Formula, Symmetry, Method, Calculated Eg [eV]
ordered Sn0.5Ge0.5Te, Pm, r2SCAN+rVV10, 0.1